formula	system	functional	remark	ΔE_rxn (electronic) [eV]	free energy change of the reaction at 200 °C, 1 bar of each gas [eV]	free energy change of the reaction at 300 °C, 1 bar of each gas [eV]	free energy change of the reaction at 400 °C, 1 bar of each gas [eV]
reaction TaCp(CO)4(g) + 2 SiCl4(g) + 13/2 H2(g) → TaSi2(s) + 5/2 C2H4(g) + 4 CO(g) + 8 HCl(g)	-	rev-vdW-DF2	this method missed its lab check, putting depositions too far uphill	8.44	4.49	3.64	2.82
reaction RuF5(g) + 5/2 chd(g) → Ru(s) + 5/2 C6H6(g) + 5 HF(g)	chd: 1,3-cyclohexadiene	RPBE//rev-vdW-DF2	this method missed its lab check, putting depositions too far uphill	-4.81	-7.32	-7.81	-8.30
reaction Mo((CH3)3CN)2(N(CH3)2)2(g) → Mo(s) + 2 CH3C(CH2)CH3(g) + 2 CH3NCH2(g) + 2 H2(g) + N2(g)	-	RPBE//rev-vdW-DF2	this method missed its lab check, putting depositions too far uphill	2.61	-2.39	-3.27	-4.16
the reaction 3 RhF6(g) + 17/2 SiH4(g) → Rh3Si4(s) + 9/2 SiF4(g) + 17 H2(g)	-	rev-vdW-DF2	this method missed its lab check, putting depositions too far uphill	-50.70	-55.94	-56.94	-57.97
reaction Co(CH2CHCH2)(CO)3(g) + 2 SiHCl3(g) + 1/2 H2(g) → CoSi(s) + SiCl4(g) + 3/2 C2H4(g) + 3 CO(g) + 2 HCl(g)	-	RPBE//rev-vdW-DF2	this method missed its lab check, putting depositions too far uphill	2.60	-0.19	-0.73	-1.26
reaction Co(Me-amd)2(g) + 4 SiH3Cl(g) → CoSi2(s) + HMe-amd(g) + CH3NCNCH3(g) + 2 SiCl2(g) + 1/2 C2H4(g) + 6 H2(g)	HMe-amd: N,N'-dimethylacetamidine, Me-amd: N,N'-dimethylacetamidinate	optB88-vdW//rev-vdW-DF2	this method missed its lab check, putting depositions too far uphill	1.67	-1.86	-2.52	-3.18
reaction Ir(C2H4)2(acac)(g) + 1/2 chd(g) → Ir(s) + Hacac(g) + 1/2 C6H6(g) + 2 C2H4(g)	Hacac: acetylacetone (enol), acac: acetylacetonate, chd: 1,3-cyclohexadiene	RPBE//rev-vdW-DF2	this method missed its lab check, putting depositions too far uphill	-0.84	-2.51	-2.82	-3.13
the reaction TiBr4(g) + 6 SiHCl3(g) → TiSi2(s) + 4 SiCl4(g) + 4 HBr(g) + 2 HCl(g)	-	rev-vdW-DF2	this method missed its lab check, putting depositions too far uphill	4.69	3.12	2.83	2.53
decomposition reaction WCl6(g) → W(s) + 3Cl2(g)	-	r2SCAN+rVV10//rev-vdW-DF2	this method missed its lab check, putting depositions too far uphill	6.91	5.48	5.20	4.93
W(CO)6(g)/Si2H6(g) process that deposits one formula unit of solid WSi2 and evolves 6 CO(g) and 3 H2(g)	-	r2SCAN+rVV10//rev-vdW-DF2	this method missed its lab check, putting depositions too far uphill	3.61	-1.11	-2.00	-2.88
reaction RuCp2(g) + Al(C2H5)3(g) → RuAl(s) + 2 CpH(g) + 3 C2H4(g) + 1/2 H2(g)	-	rev-vdW-DF2	this method missed its lab check, putting depositions too far uphill	1.43	-1.27	-1.78	-2.27
reaction 1/2 [Al(N(CH3)2)3]2(g) + CoCp(CO)2(g) + H2(g) → CoAl(s) + CH3CHCH2(g) + 3 CH3NCH2(g) + C2H4(g) + 2 CO(g)	-	RPBE//rev-vdW-DF2	this method missed its lab check, putting depositions too far uphill	3.26	-0.74	-1.52	-2.28
reaction 1/2 [RhCl(CO)2]2(g) + 1/6 B2H6(g) → Rh(s) + 1/3 BCl3(g) + 2 CO(g) + 1/2 H2(g)	-	r2SCAN+rVV10//rev-vdW-DF2	this method missed its lab check, putting depositions too far uphill	1.30	-0.27	-0.56	-0.84
reaction Mo(C6H6)2(g) + Si2Cl6(g) + 3 H2(g) → MoSi2(s) + 2 C6H6(g) + 6 HCl(g)	-	optB88-vdW//rev-vdW-DF2	this method missed its lab check, putting depositions too far uphill	1.94	-0.24	-0.69	-1.13
reaction PtCl2(CO)2(g) + 2 SiH3CH3(g) → PtSi(s) + SiCl2(g) + 2 CO(g) + 3 H2(g) + 2 CH3(g)	-	r2SCAN+rVV10//rev-vdW-DF2	this method missed its lab check, putting depositions too far uphill	3.89	0.27	-0.38	-1.04
the reaction 6 Al(N(CH3)2)3(g) + TiCpCl3(g) → Al3Ti(s) + 3 AlCl(g) + 18 CH3NCH2(g) + 5/2 C2H2(g) + 9 H2(g)	-	RPBE//rev-vdW-DF2	this method missed its lab check, putting depositions too far uphill	29.70	7.59	3.72	-0.17
the reaction Rh(acac)3(g) + AlI3(g) + 12 H2(g) → RhAl(s) + 15/2 C2H4(g) + 6 H2O(g) + 3 HI(g)	acac: acetylacetonate	r2SCAN+rVV10//rev-vdW-DF2	this method missed its lab check, putting depositions too far uphill	1.51	-0.70	-1.40	-2.05
reaction Si3H8(g) → 3 Si(s) + 4 H2(g)	-	r2SCAN+rVV10//rev-vdW-DF2	not checked against measurements	-0.72	-2.15	-2.41	-2.68
reaction 5 Al(C2H5)3(g) + TiI4(g) → TiAl(s) + 4 Al(C2H5)2I(g) + 7 C2H2(g) + 21/2 H2(g)	-	RPBE//rev-vdW-DF2	this method missed its lab check, putting depositions too far uphill	19.43	7.20	5.18	3.13
the reaction 3 IrCp(CO)2(g) + 5/2 SiH2Cl2(g) → Ir3Si(s) + 3 CpH(g) + 3/2 SiCl2(g) + 6 CO(g) + 2 HCl(g)	-	rev-vdW-DF2	this method missed its lab check, putting depositions too far uphill	5.55	0.48	-0.52	-1.49
reaction Ni(dmap)2(g) + 3 SiH2Cl2(g) → NiSi2(s) + CH3N(CH3)CH2C(CH3)O(g) + CH3NCH2(g) + SiCl2(g) + 3/2 C2H2(g) + 5/2 H2(g) + 4 HCl(g) + H2O(g)	dmap: 1-dimethylamino-2-propoxide	rev-vdW-DF2	this method missed its lab check, putting depositions too far uphill	8.60	1.91	0.69	-0.54
the reaction [RuCl2(CO)3]2(g) + 13 SiH2Cl2(g) → Ru2Si3(s) + 10 SiHCl3(g) + 6 CO(g) + 8 H2(g)	-	optB88-vdW//rev-vdW-DF2	this method missed its lab check, putting depositions too far uphill	-0.15	-6.40	-7.55	-8.70
reaction Al(CH3CH(CH2)CH3)3(g) + Ni(PF3)4(g) → NiAl(s) + 3 CH3C(CH2)CH3(g) + 4 PF3(g) + 3/2 H2(g)	-	RPBE//rev-vdW-DF2	this method missed its lab check, putting depositions too far uphill	1.56	-3.82	-4.80	-5.77